DFT results

DFT (r2SCAN) predicts that the Ta_Cu-H_i pair in copper (space group Fm-3m) (108-site supercell, 1.98 Å apart, sharing 4 host neighbours, H beside 5 Cu) has a shortest hydrogen-copper distance of 1.75 Å.
LAK on r2SCAN geometries gives an O atom (neighbours Ga at 1.80 Å (which has 4 O), Ga at 1.87 Å (3 O), Ga at 2.23 Å (5 O); 2.91 Å from the defect) at an O vacancy (charge +1; the missing O was bonded to 3 Ga; nearest metals Ga at 1.9 Å, Ga at 2.2 Å, Ga at 2.3 Å, Ga at 3.3 Å and Ga at 3.4 Å) in amorphous Ga₂O₃ (remark: a learned potential made the glass; this form is never the stable one in HSE06) a site-projected s spin magnetisation (PAW sphere) of 0.006 electrons and a p-projected spin density integrated over the atomic PAW sphere of 0.091 electrons.
r2SCAN + Boltzmann transport with a constant mean free path gives η-AuSn₄ (space group Ccce) (r2SCAN structure, axes c < a < b) (remark: not checked against measurements) an orbital magnetoresistance with the field perpendicular to the current (three-axis average, field × mean free path = 100 T nm) of 5.1 %, an orbital magnetoresistance with the field perpendicular to the current (three-axis average, field × mean free path = 1000 T nm) of 92 %, an orbital contribution to the longitudinal magnetoresistance at Bλ = 100 T nm, averaged over x, y and z of 2.3 % and an orbital contribution to the longitudinal magnetoresistance at Bλ = 1000 T nm, averaged over x, y and z of 31 %.
transition-state theory on r2SCAN+rVV10 gives the reaction MoCl5 → MoCl4* + Cl* at a full inhibitor layer of methanethiol (bound by MeSH → CH3S* + ½ H2; 6.2 per nm²) on bare TiN(100) (1.78 nm² cell, gas at 10 Pa) (remark: not checked against measurements; from a constrained structure, not a true saddle; other bonds change too; the rate leaves out the wait in a deeper state, so may be far too fast; the top may be a constrained point on the way into the layer; with estimated vibrations) a log kb (base 10, backward reaction, s⁻¹) at 400 °C of 2.6.
PBE0-D3(BJ)/SMD//B3LYP-D4 gives the aqueous Ge(OH)₂F-OGe(OH)₃ + HF + H₃O⁺ reaction (Ge–O cleavage, GeO₂ cluster model) (3 further explicit waters, etchant at 1 mol/L, its parts already together, associative path) (remark: this method missed its lab check) a Gibbs free energy of the reactant complex relative to the separated reactants at 25 °C of 8.0 kJ/mol, a first transition-state free energy referenced to the reactants at infinite separation (germanium–fluorine bond formation, 25 °C) of 26.6 kJ/mol, a Gibbs free energy of the first intermediate (adduct) relative to the separated reactants at 25 °C of 8.1 kJ/mol, a ΔG of TS2 vs. separated reactants (H transfer, 25 °C) of 6.6 kJ/mol, a free energy of intermediate 2 (an adduct) with respect to the isolated reactants at 25 °C of 7.6 kJ/mol and a ΔG(separated reactants → product complex) at 25 °C of -2.2 kJ/mol.
r2SCAN+rVV10 gives the reaction Si-O + HCl → Si-Cl + H-O of one molecule with one Si-O bond in organosilicate glass (SiCOH) with CH2 as a quarter of its bridges (modelled as Si32C16O48H32) (at one 1.62 Å bond picked as typical, with the attacked Si bonded to 3 O and 1 C, and the leaving O to 2 Si at an angle of 142° to the bond, at the transition state) (remark: the glass is a bond-switching model; the highest of 2 saddles; the attacked bond doesn't fully break; a higher saddle may lie on the way) a Bader atomic charge Q of the attacked silicon centre of 3.09 e, a Bader charge on the leaving O atom of -1.56 e, a Bader charge on the Cl atom of the molecule of -0.75 e and an atoms-in-molecules (AIM) net charge of the transferred hydrogen of 0.68 e.
hybrid DFT (HSE06) gives C on Si's site next to interstitial Cu in diamond cubic Si (space group Fd-3m) (net spin 0 μB at charge +1 and 1 μB at charge 0) (remark: one charge is never the lowest (negative U); the pair isn't bound at some charges; such values missed their lab check) an emission linewidth at 0 K for electron capture by the +1 charge state of 0.06 eV and a full width at half maximum of the emission band at 0 K for hole capture at charge 0 of 0.07 eV.
ωB97M-V/SMD//B3LYP-D4 with no outer waters predicts that aqueous [Ce(C10H12N2O8)(H2O)2]⁻ (distorted dodecahedral, doublet, ligand bound by 2 amine N and 4 carboxyl O; ligand, in any protonation state: ethylenediaminetetraacetate) has a WBI_min(Ce–O_carboxyl) of 0.41, a max WBI(Ce–O_carboxyl) of 0.44, a Ce–N(amino) WBI of 0.26 and a Ce–OH2 Wiberg bond index of 0.26.